Computed values

HSE06 on r2SCAN geometries run on amorphous InGaZnO4 of low density (5.53 g/cm³), O atom (bonded to 1 In, 1 Ga and 2 Zn; 2.71 Å from the defect) at an O vacancy holding one H (charge +1; as H on metal; the missing O was bonded to 1 Ga and 3 Zn; nearest metals Ga at 1.9 Å, Zn at 2.1 Å, Zn at 2.7 Å, Zn at 3.3 Å and Zn at 3.4 Å) (remark: such values missed their lab check; a learned potential made the glass) finished: ¹⁷O NMR quadrupolar coupling parameter C_Q = 2.78 MHz